{"compound": "gaseous HfCl3(hmds)⁻", "system": "doublet, anion of: (bis(trimethylsilyl)amido)trichlorohafnium", "method": "ωB97X-D3(BJ)", "Hirshfeld charge on the Hf atom [e]": 0.44, "Hirshfeld charge on each Cl atom [e]": -0.32, "Hirshfeld charge on the bis(trimethylsilyl)amido ligand [e]": -0.48, "Hirshfeld spin population on the Hf atom": 0.76, "Hirshfeld spin population on each Cl atom": 0.03, "Hirshfeld spin population on the bis(trimethylsilyl)amido ligand": 0.13}